Task: estimate the r²SCAN result for BiPdRh in P4/nmm, no. 129.
Answer: number of electrons in occupied 6p states per Bi atom 3.1 and occupied Bi 6p band centre relative to EF -3.80 eV

Q: What does r²SCAN give for ordered LaIn₀.₂₅Al₀.₇₅ in R-3m, no. 166?
A: The number of electrons in occupied 5d states per La atom is 2.3, the occupied La 5d band centre relative to EF is -1.83 eV, the number of electrons in occupied 4f states per La atom is 0.1, the occupied La 4f band centre relative to EF is -0.99 eV, the number of electrons in occupied 5s states per In atom is 1.2 and the occupied In 5s band centre relative to EF is -5.41 eV.

Q: What does r²SCAN give for Al₄AuPd₃ in R3, no. 146?
A: The number of electrons in occupied 4d states per Pd atom is 9.3, the occupied Pd 4d band centre relative to EF is -4.30 eV, the number of electrons in occupied 5d states per Au atom is 9.5, the occupied Au 5d band centre relative to EF is -6.40 eV, the number of electrons in occupied 3p states per Al atom is 2.2 and the occupied Al 3p band centre relative to EF is -4.59 eV.

Task: estimate the r²SCAN result for Ni₂CaAs₂ in P4/nmm, no. 129.
Answer: number of electrons in occupied 3d states per Ni atom 8.9, occupied Ni 3d band centre relative to EF -2.04 eV, number of electrons in occupied 4s states per As atom 1.7, occupied As 4s band centre relative to EF -11.69 eV, number of electrons in occupied 4p states per As atom 4.0 and occupied As 4p band centre relative to EF -4.08 eV

Task: estimate the r2SCAN+rVV10 result for ZnRb₂GeS₄ in Fddd, no. 70.
Answer: number of electrons in occupied 4p states per Rb atom 6.0, centre of gravity of the occupied Rb 4p states with respect to the top of the valence band -9.99 eV, number of electrons in occupied 3d states per Zn atom 10, centre of gravity of the occupied Zn 3d states with respect to the top of the valence band -5.67 eV, number of electrons in occupied 4s states per Ge atom 1.2 and centre of gravity of the occupied Ge 4s states with respect to the top of the valence band -9.56 eV

Task: estimate the r²SCAN result for ZrHfSi₂O₈ in I-4m2, no. 119.
Answer: number of electrons in occupied 2p states per O atom 5.0 and centre of gravity of the occupied O 2p states with respect to the top of the valence band -2.58 eV

Q: What does r²SCAN give for Zn₆Y₂Ge₃ in P-62m, no. 189?
A: The number of electrons in occupied 4d states per Y atom is 2.4, the occupied Y 4d band centre relative to EF is -2.92 eV, the number of electrons in occupied 3d states per Zn atom is 10, the occupied Zn 3d band centre relative to EF is -8.13 eV, the number of electrons in occupied 4s states per Ge atom is 1.5 and the occupied Ge 4s band centre relative to EF is -9.54 eV.

Task: estimate the r²SCAN result for PbTaSbO6 in P-31c.
Answer: number of electrons in occupied 6s states per Pb atom 1.9, centre of gravity of the occupied Pb 6s states with respect to the top of the valence band -5.44 eV, number of electrons in occupied 6p states per Pb atom 0.8, centre of gravity of the occupied Pb 6p states with respect to the top of the valence band -3.59 eV, number of electrons in occupied 5d states per Ta atom 2.3 and centre of gravity of the occupied Ta 5d states with respect to the top of the valence band -4.32 eV

Q: What does r²SCAN give for RhMgSb in Pnma, no. 62?
A: The number of electrons in occupied 4d states per Rh atom is 8.7, the occupied Rh 4d band centre relative to EF is -2.89 eV, the number of electrons in occupied 5s states per Sb atom is 1.6, the occupied Sb 5s band centre relative to EF is -10.52 eV, the number of electrons in occupied 5p states per Sb atom is 3.9 and the occupied Sb 5p band centre relative to EF is -4.14 eV.

Task: estimate the r2SCAN+U result for V(PO4)Cl in C2/c.
Answer: number of electrons in occupied 3p states per Cl atom 5.4 and centre of gravity of the occupied Cl 3p states with respect to the top of the valence band -2.16 eV

Q: What does r2SCAN+rVV10 give for InSrTlTe₃ in Cmcm, no. 63?
A: The number of electrons in occupied 5s states per Te atom is 1.8, the centre of gravity of the occupied Te 5s states with respect to the top of the valence band is -10.29 eV, the number of electrons in occupied 5p states per Te atom is 4.6 and the centre of gravity of the occupied Te 5p states with respect to the top of the valence band is -1.60 eV.

Task: estimate the r2SCAN+rVV10 result for Y₄GeTe₂Se in P2/m, no. 10.
Answer: number of electrons in occupied 4d states per Y atom 2.1, occupied Y 4d band centre relative to EF -3.27 eV, number of electrons in occupied 4s states per Ge atom 1.3, occupied Ge 4s band centre relative to EF -8.62 eV, number of electrons in occupied 4p states per Ge atom 3.3 and occupied Ge 4p band centre relative to EF -2.16 eV